Calculated properties

According to MACE-MPA-0 (machine-learned potential), Au₄PbBi (F-43m) (remark: without LO-TO splitting) has a top zone-centre optical mode of 151 1/cm. At the GFN1-xTB (tight binding) level, InGa2P3 (P3m1) shows a softest optical mode frequency at q = 0 (negative if unstable) of 50.61 1/cm.